DFT results

Compound, Symmetry, Method, Result
Y₄Rh₇Bi₆, Im3̄m, r²SCAN, "6p orbital population per Bi atom (occupied states) 3.3; bismuth 6p band centre (filled states only, Fermi level at zero) -3.90 eV"
Bi₂NiRhO₈, P2/m, HSE06, maximum absolute site-projected moment within Ni spheres 1.68 μ_B; maximum absolute site-projected moment within Rh spheres 0.58 μ_B
FeAu₂ScO₆, C2/c, r²SCAN+U, average atomic basin volume of iron from Bader analysis 8.8 Å^3; average atomic basin volume of gold from Bader analysis 16.8 Å^3; average atomic basin volume of scandium from Bader analysis 8.5 Å^3; average atomic basin volume of oxygen from Bader analysis 12.0 Å^3
Zr₄AsP₂, Cmcm, r²SCAN, 4d-projected local density of states at the Fermi level per eV per zirconium atom 0.86; 4s-projected local density of states at the Fermi level per eV per arsenic atom 0.011; 4p-projected local density of states at the Fermi level per eV per arsenic atom 0.092; 3p-projected local density of states at the Fermi level per eV per phosphorus atom 0.10